First-principles data

an extra Y atom in amorphous Si2N2O, charge +1, mean over cells' lowest sites; r²SCAN (remark: this method missed its lab check; a learned potential made the glass; the guest binds to a flaw of the glass in some cells); d_min(Y–X), X = any neighbouring atom: 2.07 Å
Y atom dissolved interstitially in amorphous SiOCN with 11% H content, charge state q = +1, lowest-energy site per supercell, averaged over supercells; r²SCAN (remark: this method missed its lab check; the glass is a bond-switching model); d_min(Y–X), X = any neighbouring atom: 2.04 Å
single Y impurity atom in fluorosilicate glass (FSG) (SiOF) with 7% F, charge state q = +3, lowest-energy site per supercell, averaged over supercells; r²SCAN (remark: this method missed its lab check; the glass is a bond-switching model); d_min(Y–X), X = any neighbouring atom: 2.28 Å